Simulation summary

DFT-r2SCAN gives NpO₄Se₄Th₃ (I4mm, no. 107) (remark: doubtful: it includes the strain energy of another functional's geometry) a formation enthalpy of -3.1 eV/atom.
DFT-r2SCAN predicts that BaPtGa (P213) has a formation enthalpy of -0.9 eV/atom.
MACE-MPA-0 (machine-learned potential) gives palladium platinum selenide (PdPt₃Se₈) (R3̄, no. 148) a formation enthalpy of -0.2 eV/atom.
optB86b-vdW gives the Ti-Fe-Zn compound Ti₄FeZn (P4/mmm, no. 123) (remark: doubtful: it includes the strain energy of another functional's geometry) a formation enthalpy of -0.2 eV/atom.
DFT-PBEsol gives strontium phosphide (Sr₂P) (Fd3̄m, no. 227) a formation enthalpy of -0.9 eV/atom.
optB86b-vdW predicts that ZrCoBC (P4/nmm) (remark: doubtful: it includes the strain energy of another functional's geometry) has a formation enthalpy of -0.7 eV/atom.
BEEF-vdW predicts that the Zr-Ti-Au compound Zr₂TiAu (P4/mmm, no. 123) (remark: doubtful: it includes the strain energy of another functional's geometry) has a formation enthalpy of -0.3 eV/atom.
DFT (LDA) gives C₂GeV₄Zn (P6̄m2, no. 187) (remark: doubtful: it includes the strain energy of another functional's geometry) a formation enthalpy of -0.5 eV/atom.
PBEsol+SOC predicts that the Hf-Pt-Al compound HfPtAl (P6̄2m, no. 189) has a formation enthalpy of -1.0 eV/atom.
PET-OMAD-S (machine-learned potential) predicts that GeIn₂S (I4̄2d, no. 122) has a formation enthalpy of -0.2 eV/atom.
DFT-r2SCAN predicts that AsNiO₄ (I4₁md, no. 109) has a formation enthalpy of -1.2 eV/atom.
r2SCAN+rVV10 gives the Hf-Rh-Ni-Ga compound Hf₃Rh₂NiGa₃ (P6̄2m, no. 189) a formation enthalpy of -0.8 eV/atom.